crystal	case	method	remark	vertical level above valence band of monoclinic HfO2 (charge 0 to +1) [eV]	relaxation energy after the vertical transition (charge 0 to +1) [eV]	mass-weighted displacement ΔQ between the charge states (+1/0) [amu^½ Å]
H interstitial defect in the vicinity of the monoclinic HfO2(001)/a-SiO2 interface	0.2 Å deep in the amorphous SiO2 measured from interface #2, number of bonds: 1 to O for charge +2 e, 1 to Hf and 1 to Si for charge -1 e	HSE06	one site in one model; a metastable level; includes a wider rearrangement of the stack; its rebonding leaves an atom further out short of a bond; the H stays a proton, with its electrons on the stack's own atoms; this method missed its lab check; includes rebonding	0.59	4.12	18.7